Simulation summary

compound & system & functional & remark & quadrupole coupling C_Q of ¹⁷O [MHz] & field-gradient asymmetry η \\
\hline
amorphous phase of InGaZnO₄ (270 K/ps quench) & O atom (bonded to 2 In and 1 Ga; 2.76 Å from the defect) at an O vacancy holding one H (charge -1; as H on metal; the missing O was bonded to 2 In, 1 Ga and 1 Zn; nearest metals In at 1.9 Å, Ga at 1.9 Å, Zn at 2.0 Å, In at 2.7 Å and Ga at 3.6 Å) & r²SCAN & such values missed their lab check; a learned potential made the glass; it may ionize in a larger cell; metals trap two of the electrons, and in HSE06 such forms are almost never as stable as charge +1 & 6.50 & 0.11 \\